Calculated properties

Q: What does DFT-HSE06 give for the N-N pair (N(O)–N(O)) in hexagonal La2O3 in P-3m1 (charge -1, spin 1/2, on the O site with 6 La at a mean 2.73 Å and the O site with 4 La at a mean 2.39 Å, about Cs symmetry, nucleus: N with 6 La at 2.73 to 2.79 Å, 1 O at 3.07 Å and 1 N at 3.12 Å, part of the defect and with the most spin) (remark: this charge is never the stable one)?
A: The net p-electron spin within the atom's projector augmented-wave sphere is 0.512 electrons.

Q: What does DFT-r2SCAN give for Hf on Si's site next to interstitial O in β-Si3N4 in P63/m (charge 0, atom: N with 1 O at 1.49 Å, 2 Si at 1.76 Å and 1 Hf at 2.15 Å, 1.5 Å from the defect)?
A: The ground-state partial charge on nitrogen from Bader analysis is -1.43 e and the change in N Bader charge relative to the perfect crystal is 0.88 e.

Q: What does r²SCAN+rVV10 give for initially bare tetragonal SrTiO3(001), SrO-ended, after replacing 2.5 O per nm² by S (periodic surface cell, 1.21 nm² in area)?
A: The initial mean Bader charge of surface Sr later bonded to 1 added S is 1.61 e, the avg. Bader partial charge, surface Sr carrying 1 added S, after modification is 1.60 e, the starting mean length of the surviving Sr–O back bonds at surface Sr to which 1 added S will be bonded is 2.667 Å and the mean bond distance from surface Sr carrying 1 added S to its back-bonded O neighbours, intact bonds, after modification is 2.687 Å.

Task: estimate the r²SCAN on HSE06 geometries result for C on Al's site next to Zn on Al's site in α-Al2O3 in R-3c (charge +2, spin 1, about C1 symmetry, nucleus: O with 3 Al at 1.79 to 1.88 Å, 2.51 Å from the atom with the most spin) (remark: in a test radical the isotropic part was over 25% off the all-electron value).
Answer: a_iso(¹⁷O) -12.0 MHz and anisotropic ¹⁷O hyperfine coupling constant b (A∥ = a + 2b) -6.77 MHz

Task: estimate the DFT-r2SCAN result for an In atom (neighbours O at 2.11, 2.11, 2.12, 2.18 and 2.19 Å; nearest metal In at 3.24 Å; 2.35 Å from the defect) at an O vacancy (charge +2; the missing O was bonded to 3 In; nearest metals In at 2.2 Å, In at 2.3 Å, In at 2.4 Å, In at 3.1 Å and In at 3.2 Å) in amorphous In2O3 (remark: not checked against measurements; a learned potential made the glass; without the cell's charged background, about 0.2 eV higher per unit of positive charge; with the core hole its sign may differ).
Answer: initial-state indium 1s core-electron binding energy minus its mean value in the film without defects 0.36 eV and initial-state In 1s core-level binding energy shift relative to the same atom in the defect-free structure 0.56 eV

Q: What does LAK on r²SCAN geometries give for an O atom (bonded to 1 In and 2 Ga; to 2 In and 2 Ga without the defect; 3.95 Å from the defect) at interstitial H (charge -1; as H on metal; nearest metals In at 1.8 Å, In at 2.0 Å, Ga at 2.7 Å, Ga at 2.9 Å and Ga at 3.0 Å) in amorphous In-Ga oxide (In:Ga = 1:2) (remark: such values missed their lab check; a learned potential made the glass; usually not the lowest form at this charge)?
A: The electric quadrupole coupling constant C_Q of the O-17 nucleus is 3.83 MHz.

Task: estimate the PBEsol on r²SCAN geometries result for an interstitial In atom in hexagonal VN in P-6m2 (remark: not checked against measurements; a structure wasn't relaxed in its final electronic state; it pushes an atom of V off its site).
Answer: heat of solution of In from bulk indium 15.82 eV

Q: What does DFT-HSE06 give for C on Al's site in Al4Sb3As in P-43m (an ordered alloy) (remark: spin-orbit coupling matters here, and is left out; this method missed its lab check)?
A: The (+/0) level relative to the valence band maximum is 0.82 eV, the (+/0) level's depth below the conduction band minimum is 0.60 eV, the (0/-) level relative to the valence band maximum is 1.10 eV and the (0/-) level's depth below the conduction band minimum is 0.33 eV.